DFT results

amorphous indium gallium zinc oxide with an atomic ratio of In:Ga:Zn = 1:3:6, 42 Zn atoms, quenched structure 6, no defects by r²SCAN (remark: such values missed their lab check; a learned potential made the glass) -> mean absolute ⁶⁷Zn quadrupolar coupling constant C_Q over all sites 21.6 MHz, mean absolute ⁶⁷Zn C_Q of the 37 ZnO4 sites 21.9 MHz, mean absolute ⁶⁷Zn C_Q of the 4 ZnO5 sites 19.9 MHz
amorphous Ga-Zn oxide (Ga:Zn = 1:5), 60 Zn atoms, defect-free, quenched sample 4 by r²SCAN (remark: such values missed their lab check; a learned potential made the glass) -> mean absolute ⁶⁷Zn quadrupolar coupling constant C_Q over all sites 22.8 MHz, mean absolute ⁶⁷Zn C_Q of the 4 ZnO3 sites 53.3 MHz, mean absolute ⁶⁷Zn C_Q of the 53 ZnO4 sites 20.4 MHz, mean absolute ⁶⁷Zn C_Q of the 3 ZnO5 sites 23.9 MHz